{"compound": "parallel bilayer of BN in Ab Ab stacking", "system": "with +4% biaxial strain applied, stacking notation starts at the bottom, capitals mark anions", "method": "rev-vdW-DF2", "remark": "not checked against measurements; sensitive to the choice of valence shells", "energy relative to Ab Bc stacking [meV per unit cell]": 30.14, "van der Waals gap (distance between facing atomic planes) [Å]": 3.604}